Ba₂La₂O₅ (P4/mmm), on the lattice of Ba2Y2O5 / HSE (remark: doubtful) / hole mass (harmonic mean over directions): 1.060 m_e
AgNi₇ (R3̄m) / SevenNet-l3i5 (machine-learned potential) (remark: without LO-TO splitting) / top optical phonon: 302 cm⁻¹